Calculated properties

detailed balance with unit sticking on rev-vdW-DF2 run on C2H2* on Si-terminated Mo5Si3(110) (remark: this method missed its lab check on binding energies) finished: common logarithm of the desorption rate coefficient k_des in s⁻¹ at 200 °C = -10.9, common logarithm of the desorption rate coefficient k_des in s⁻¹ at 300 °C = -6.0, common logarithm of the desorption rate coefficient k_des in s⁻¹ at 400 °C = -2.6
detailed balance with unit sticking on RPBE//rev-vdW-DF2 run on CH3NH2 adsorbed on Ni/Si-terminated NiSi(111) (remark: the same calculation in rev-vdW-DF2 missed its lab check on binding energies) finished: common logarithm of the desorption rate coefficient k_des in s⁻¹ at 200 °C = 8.6, common logarithm of the desorption rate coefficient k_des in s⁻¹ at 300 °C = 10.0, common logarithm of the desorption rate coefficient k_des in s⁻¹ at 400 °C = 10.9
detailed balance with unit sticking on rev-vdW-DF2 run on Al(MeCp) adsorbed on Al/Sc-terminated Al3Sc(111) (remark: this method missed its lab check on binding energies) finished: common logarithm of the desorption rate coefficient k_des in s⁻¹ at 200 °C = -2.0, common logarithm of the desorption rate coefficient k_des in s⁻¹ at 300 °C = 1.2, common logarithm of the desorption rate coefficient k_des in s⁻¹ at 400 °C = 3.4
detailed balance with unit sticking on optB88-vdW//rev-vdW-DF2 run on AlHCl2 adsorbed on Rh(111) (remark: the same calculation in rev-vdW-DF2 missed its lab check on binding energies) finished: common logarithm of the desorption rate coefficient k_des in s⁻¹ at 200 °C = -12.6, common logarithm of the desorption rate coefficient k_des in s⁻¹ at 300 °C = -7.6, common logarithm of the desorption rate coefficient k_des in s⁻¹ at 400 °C = -4.1
detailed balance with unit sticking on rev-vdW-DF2 run on CH3Cl adspecies on the Al termination of CuAl2(001) (theta phase) (remark: this method missed its lab check on binding energies) finished: common logarithm of the desorption rate coefficient k_des in s⁻¹ at 200 °C = 11.5, common logarithm of the desorption rate coefficient k_des in s⁻¹ at 300 °C = 11.9, common logarithm of the desorption rate coefficient k_des in s⁻¹ at 400 °C = 12.1
detailed balance with unit sticking on rev-vdW-DF2 run on MoCl3 adsorbed on Mo(111) (remark: this method missed its lab check on binding energies; some starts fell apart, so it may be short-lived) finished: common logarithm of the desorption rate coefficient k_des in s⁻¹ at 200 °C = -57.5, common logarithm of the desorption rate coefficient k_des in s⁻¹ at 300 °C = -44.3, common logarithm of the desorption rate coefficient k_des in s⁻¹ at 400 °C = -35.1
detailed balance with unit sticking on rev-vdW-DF2 run on adsorbed SiCl2 on Si-terminated tetragonal MoSi2(112) (remark: this method missed its lab check on binding energies) finished: common logarithm of the desorption rate coefficient k_des in s⁻¹ at 200 °C = -4.7, common logarithm of the desorption rate coefficient k_des in s⁻¹ at 300 °C = -1.0, common logarithm of the desorption rate coefficient k_des in s⁻¹ at 400 °C = 1.7
detailed balance with unit sticking on r2SCAN+rVV10//rev-vdW-DF2 run on MoF4* on Si-terminated Mo3Si(110) (remark: the same calculation in rev-vdW-DF2 missed its lab check on binding energies; a bond is so stretched that an adsorbate may be little more than its pieces) finished: common logarithm of the desorption rate coefficient k_des in s⁻¹ at 200 °C = -15.5, common logarithm of the desorption rate coefficient k_des in s⁻¹ at 300 °C = -9.5, common logarithm of the desorption rate coefficient k_des in s⁻¹ at 400 °C = -5.3
detailed balance with unit sticking on r2SCAN+rVV10//rev-vdW-DF2 run on SiO/Ir(211) adsorption system (remark: the same calculation in rev-vdW-DF2 missed its lab check on binding energies) finished: common logarithm of the desorption rate coefficient k_des in s⁻¹ at 200 °C = -32.6, common logarithm of the desorption rate coefficient k_des in s⁻¹ at 300 °C = -24.0, common logarithm of the desorption rate coefficient k_des in s⁻¹ at 400 °C = -18.0
detailed balance with unit sticking on r2SCAN+rVV10//rev-vdW-DF2 run on cyclo-CH2CH2CH2CH2CH2CH2 adsorbed on W(110) (remark: the same calculation in rev-vdW-DF2 missed its lab check on binding energies) finished: common logarithm of the desorption rate coefficient k_des in s⁻¹ at 200 °C = 7.1, common logarithm of the desorption rate coefficient k_des in s⁻¹ at 300 °C = 8.5, common logarithm of the desorption rate coefficient k_des in s⁻¹ at 400 °C = 9.5
detailed balance with unit sticking on optB88-vdW//rev-vdW-DF2 run on F_ad on Cu(111) (remark: the same calculation in rev-vdW-DF2 missed its lab check on binding energies) finished: common logarithm of the desorption rate coefficient k_des in s⁻¹ at 200 °C = -28.2, common logarithm of the desorption rate coefficient k_des in s⁻¹ at 300 °C = -20.7, common logarithm of the desorption rate coefficient k_des in s⁻¹ at 400 °C = -15.5
detailed balance with unit sticking on r2SCAN+rVV10//rev-vdW-DF2 run on CH3C(CH2)CH3 adsorbed on Si-terminated TaSi2(10-12) (remark: the same calculation in rev-vdW-DF2 missed its lab check on binding energies) finished: common logarithm of the desorption rate coefficient k_des in s⁻¹ at 200 °C = 6.6, common logarithm of the desorption rate coefficient k_des in s⁻¹ at 300 °C = 8.6, common logarithm of the desorption rate coefficient k_des in s⁻¹ at 400 °C = 9.9
detailed balance with unit sticking on optB88-vdW//rev-vdW-DF2 run on Al(CH3)Cl2 adsorbed on Al-terminated RuAl(100) (remark: the same calculation in rev-vdW-DF2 missed its lab check on binding energies) finished: common logarithm of the desorption rate coefficient k_des in s⁻¹ at 200 °C = -5.4, common logarithm of the desorption rate coefficient k_des in s⁻¹ at 300 °C = -1.4, common logarithm of the desorption rate coefficient k_des in s⁻¹ at 400 °C = 1.4
detailed balance with unit sticking on rev-vdW-DF2 run on SiH3I adsorbed on Si-terminated NiSi2(111) (remark: this method missed its lab check on binding energies) finished: common logarithm of the desorption rate coefficient k_des in s⁻¹ at 200 °C = 12.0, common logarithm of the desorption rate coefficient k_des in s⁻¹ at 300 °C = 12.5, common logarithm of the desorption rate coefficient k_des in s⁻¹ at 400 °C = 12.9
detailed balance with unit sticking on RPBE//rev-vdW-DF2 run on Hf/N-terminated HfN(100) with adsorbed HfBr3 (remark: the same calculation in rev-vdW-DF2 missed its lab check on binding energies) finished: common logarithm of the desorption rate coefficient k_des in s⁻¹ at 200 °C = -9.2, common logarithm of the desorption rate coefficient k_des in s⁻¹ at 300 °C = -4.5, common logarithm of the desorption rate coefficient k_des in s⁻¹ at 400 °C = -1.2
detailed balance with unit sticking on RPBE//rev-vdW-DF2 run on HF on the Si/Ti-terminated C54 TiSi2(131) surface (a < b < c setting) (remark: the same calculation in rev-vdW-DF2 missed its lab check on binding energies) finished: common logarithm of the desorption rate coefficient k_des in s⁻¹ at 200 °C = 9.6, common logarithm of the desorption rate coefficient k_des in s⁻¹ at 300 °C = 10.5, common logarithm of the desorption rate coefficient k_des in s⁻¹ at 400 °C = 11.1